At the HSE06 on r2SCAN geometries level, a Zn atom (neighbours O at 1.93, 1.97 and 2.02 Å; H at 2.25 Å; nearest metal Zn at 2.89 Å; 2.18 Å from the defect) at an O vacancy holding one H (charge 0; as H on metal; the missing O was bonded to 1 Ga and 3 Zn; nearest metals Ga at 1.8 Å, Zn at 2.1 Å, Zn at 2.2 Å, Zn at 3.0 Å and Ga at 3.3 Å) in amorphous GaZnO_x (Ga/Zn = 1/2) (remark: a learned potential made the glass; this form is never the stable one in HSE06) shows a s-orbital spin population in the atom's PAW sphere of 0.020 electrons, a p-orbital spin population in the atom's PAW sphere of 0.015 electrons and a d-projected spin population within the atomic PAW sphere of 0.013 electrons.
According to optB88-vdW//rev-vdW-DF2, HF adsorbate on Ru/Si-terminated RuSi(110) in the CsCl structure (remark: the same calculation in rev-vdW-DF2 missed its lab check) has an adsorption energy E_ads (negative = bound) of -0.20 eV.
According to HSE06 + Boltzmann transport with a constant mean free path, LuB4 (#127) (r2SCAN structure) (remark: not checked against measurements) has a three-axis-averaged transverse orbital Δρ/ρ(0) at Bℓ = 100 T nm (ℓ the mean free path) of 3.4 %, a three-axis-averaged transverse orbital Δρ/ρ(0) at Bℓ = 1000 T nm (ℓ the mean free path) of 99 %, an orbital contribution to the longitudinal magnetoresistance at Bλ = 100 T nm, averaged over x, y and z of 1.5 % and an orbital contribution to the longitudinal magnetoresistance at Bλ = 1000 T nm, averaged over x, y and z of 25 %.
According to LAK + Landauer transport, the W-terminated WC-type WC(0001) / fcc Ir(111) junction (listed from the bottom up, matched at 12:13 surface cells, strained by up to 1.5%, each crystal's close-packed rows turned from the last one's by 16°) (remark: the same calculation in r2SCAN missed its lab check on sharp joins of pure metals; an idealized interface) has a resistance-area product of 6.49 fΩ m², a ⟨R⟩ for electrons incident from the bottom WC of 46.7 %, an electron reflection coefficient R (mean), top Ir side incidence of 94.0 % and an areal Landauer conductance of 0.1084 ×10¹⁵ S/m².
At the PBEsol level, S substituting for Co at the Σ11 (113)[1-10] symmetric tilt grain boundary in fluorite CoSi2 (one solute atom per 0.94 nm²) (remark: not checked against measurements; the fracture surfaces are metastable) shows a solute-induced change in the work of separation per solute atom in the Rice-Wang model, lowest-energy site on either fracture surface (negative = embrittling) of -1.99 eV.
According to r2SCAN+rVV10, one triplet O2 molecule in hydrogen-free silicon oxycarbide glass with 9 atomic percent carbon (simulated as Si42C10O64) (at one cell's lowest site, centred 3.08 Å from the nearest atom of the undisturbed glass, closest contact O to O 3.02 Å, at rest) (remark: the glass is a bond-switching model; the search can miss sites where the gas takes an electron or reacts) has a highest harmonic vibrational wavenumber of the guest in the rigid glass of 1640 cm-1, a 2nd highest harmonic frequency of the guest (host atoms fixed) of 90 cm-1, an ω_harm of the guest (3rd highest mode, fixed host) of 70 cm-1, a 4th highest harmonic normal-mode frequency of the gas species with the glass network fixed of 50 cm-1 and a 5th highest harmonic normal-mode frequency of the gas species with the glass network fixed of 40 cm-1.
According to r2SCAN+rVV10, the reaction HfCp(NMe2)3 → Hf(NMe2)3* + C5H5* (HfCp(NMe2)3 = (cyclopentadienyl)tris(dimethylamido)hafnium) on bare TiSi2(001) in the C54 phase (1.57 nm² cell) (remark: this method missed its lab check on barriers; a higher saddle may lie on the way; the adsorbed molecule has a nearly broken bond; the slab has a lower form) has a reaction barrier from the adsorbed state of 0.51 eV.
According to r2SCAN+rVV10, monoclinic (P21/c) Hf0.25Zr0.75O2 with Ge on 3.12% of the cation sites (stress-free, one quasi-random Zr24Hf7GeO64 cell) has an effective coordination number of oxygen of 3.4 and an average bond length of O of 2.128 Å.
According to HSE06 on r2SCAN geometries, a hydroxyl's O at an O vacancy holding two H (charge +2) in amorphous In2O3 (remark: such values missed their lab check; a learned potential made the glass) has a site-averaged magnitude of C_Q for ¹⁷O (4 sites) of 5.51 MHz, a smallest absolute ¹⁷O NQCC (C_Q) of 4 oxygen sites of 5.06 MHz, a ¹⁷O NMR quadrupolar coupling magnitude abs(C_Q), highest of 4 sites of 5.87 MHz and a spread (1 s.d.) in the absolute value of the nuclear quadrupole coupling constant C_Q of ¹⁷O among 4 sites of 0.38 MHz.
According to r2SCAN+rVV10, monoclinic (P21/c) HfO2 with Y on 6.25% of the cation sites and compensating vacancies on 1.56% of the O sites (clamped to the polar phase's (001) plane at +1% biaxial strain, in its own lowest orientation, one quasi-random Hf30Y2O63 cell) has a cell angle beta of 98.9 °, a volume/cation of 34.76 Å3 and a mean in-plane stress (tensile positive) of 3.3 GPa.
According to rev-vdW-DF2, SiH(CH3)3 on the (0001) surface of ruthenium has a longest carbon-silicon bond length in the adsorbate of 1.90 Å and a Si–H bond distance in the adsorbate of 1.50 Å.
At the r2SCAN level, an O atom (neighbours Ga at 1.84 Å (which has 3 O), Zn at 1.87 Å (4 O), Zn at 1.92 Å (4 O); 2.97 Å from the defect) at an O vacancy holding one H (charge -1; as H on metal; the missing O was bonded to 1 Ga and 3 Zn; nearest metals Ga at 1.7 Å, Zn at 1.8 Å, Zn at 2.1 Å, Ga at 3.7 Å and In at 3.7 Å) in low-density a-InGaZnO4 (ρ = 4.75 g/cm³) (remark: not checked against measurements; a learned potential made the glass; it may ionize in a larger cell; metals trap two of the electrons, and in HSE06 such forms are almost never as stable as charge +1; without the cell's charged background, about 0.2 eV higher per unit of positive charge; with the core hole its sign may differ) shows an initial-state O 1s binding energy relative to the average for oxygen in the defect-free film of -0.77 eV and an initial-state oxygen 1s core-electron binding energy minus that of the same atom without the defect of -0.60 eV.
At the r2SCAN level, an In atom (neighbours O at 2.06, 2.13, 2.16, 2.20, 2.30 and 2.32 Å; nearest metal Ga at 3.04 Å; 4.37 Å from the defect) at an O vacancy (charge +1; the missing O was bonded to 1 In and 2 Ga; nearest metals Ga at 1.7 Å, In at 2.1 Å, Ga at 2.4 Å, Ga at 2.7 Å and Ga at 3.5 Å) in amorphous InGaO_x (In/Ga = 3/1) (remark: a learned potential made the glass; this form is never the stable one in HSE06) shows a s-orbital spin population in the atom's PAW sphere of 0.003 electrons, a p-orbital spin population in the atom's PAW sphere of 0.000 electrons and a d-projected spin population within the atomic PAW sphere of 0.000 electrons.
According to r2SCAN+rVV10, the etch step *TaCl4 + *Cl → TaCl5(g) (the Ta is an adatom, and takes Cl from the terrace) on Ta(110) with 3.3×10¹⁴ Cl/cm² on its terrace (1.23 nm² cell) has a zero-point energy correction to the reaction energy, products separated of -0.01 eV.
According to ωB97M-V//ωB97X-D3(BJ), the reactant complex of the gas-phase protolysis Cu(acac)2 + CH3OH → Cu(CH3O)(acac) + Hacac (doublet; Hacac: acetylacetone (enol), acac: acetylacetonate) (remark: not checked against measurements) has an enthalpy relative to the separated reactants at 298 K of -32.1 kJ/mol.
At the r2SCAN+rVV10 level, a free-standing (101) film of 8 cation layers cut from polar orthorhombic (Pca21) HfO2 (polar axis c, with 1 × (F⁻ added on the positive face and H⁺ added on the negative face) per 36 Å² cell) (remark: not checked against measurements) shows an effective coordination number (ECoN) of cation layer 1 from the positive polar face of 5.2, an effective coordination number (ECoN) of cation layer 2 from the positive polar face of 6.7, an effective coordination number (ECoN) of cation layer 3 from the positive polar face of 6.8, an effective coordination number (ECoN) of cation layer 4 from the positive polar face of 6.7, an effective coordination number (ECoN) of cation layer 5 from the positive polar face of 6.8 and an effective coordination number (ECoN) of cation layer 6 from the positive polar face of 6.8.
According to rev-vdW-DF2//r2SCAN+rVV10, the reaction iPrOH → OiPr* + H* (by O-H scission; iPrOH = isopropanol) on clean (110) surface of tungsten (1.13 nm² cell) (remark: r2SCAN+rVV10 missed its lab check on barriers) has a reaction barrier from the adsorbed state of 0.30 eV and a TS energy relative to separated reactants of -0.74 eV.
According to a mean-field microkinetic model on RPBE//rev-vdW-DF2 (worse than guessing on published processes), thermal ALD of RhAl on Al/Rh-terminated RhAl(110) from Rh(acac)(CO)2, then AlH(CH3)2 (doses: 10 Pa for 2 s then 100 Pa for 10 s, with 5 s purges, acac: acetylacetonate) (remark: this model missed its lab check; the model has no sink for the precursor's carbon, so any that stays limits growth; saturation is unsure, as dense layers rebuild the surface; the cycles deposit an excess of the co-reactant's metal, with solid C favoured; the co-reactant alone keeps depositing its own metal) has a net Al growth per cycle at 400 °C of 7.4 atoms/nm² and a net Rh growth per cycle at 400 °C of 0.011 atoms/nm².
At the r2SCAN level, a freestanding 0.78 nm thick membrane with (001) surface orientation, made of MoSi2 (#139) (6 atomic layers, both faces Si-terminated and cut 1.29 Å above the next Mo layer, with 9.7 Cl atoms/nm² adsorbed in an ordered layer on the top face, 300 K, current along [010], by projection on atomic spheres) (remark: the adsorbed atoms are so close that they probably repel and overlap) shows a fraction of the ballistic conductance carried by the adsorbed Cl atoms of 3.1 %, a fraction of the ballistic conductance carried by layer 1 from the top (Si) of 2.8 %, a fraction of the ballistic conductance carried by layer 2 from the top (Mo) of 42.6 %, a fraction of the ballistic conductance carried by layer 3 from the top (Si) of 1.7 %, a fraction of the ballistic conductance carried by layer 4 from the top (Si) of 1.7 % and a fraction of the ballistic conductance carried by layer 5 from the top (Mo) of 38.3 %.
According to harmonic transition-state theory on optB88-vdW//rev-vdW-DF2, the reaction BH3* → BH2* + H* on Rh(111) precovered with 1.3 acac per nm² (1.57 nm² cell, acac: acetylacetonate) (remark: the same calculation in rev-vdW-DF2 missed its lab check on clean surfaces' barriers; a bond is so stretched that an adsorbate may be little more than its pieces) has a log10(k_rev/s⁻¹) at 300 °C, per site at unit coverages of 11.1.
According to r2SCAN+rVV10, ZrO2:Sr (Pca2₁, 3.12% cation-site substitution, 1.56% of O sites vacant for charge balance) ((111) film at -1% biaxial strain, one quasi-random Zr31SrO63 cell, lowest unconstrained path found for polarization reversal in 32 formula units) has a V/N_cation at the transition state of 33.84 Å3 and a theoretical band gap (at the transition state) of 4.19 eV.
According to B2GP-PLYP-D3(BJ)//ωB97X-D3(BJ), the gas-phase dissociative electron attachment e⁻ + GeCl2I2 → GeCl2I + I⁻ (remark: not checked against measurements) has a thermodynamic threshold energy at 0 K of -0.44 eV.
According to r2SCAN-D4//ωB97X-D3(BJ), the gas-phase dissociative ionization e⁻ + B(NH2)2 → B(NH2) + NH2⁺ + 2 e⁻ (remark: not checked against measurements) has a thermodynamic threshold energy at 0 K of 15.24 eV.
According to LAK on r2SCAN geometries, a Ga atom (bonded to 5 O at 1.82 to 2.32 Å) in amorphous form of Ga2O3 (defect-free, quenched sample 4) (remark: such values missed their lab check; a learned potential made the glass) has a gallium-71 quadrupolar coupling C_Q of -24.5 MHz.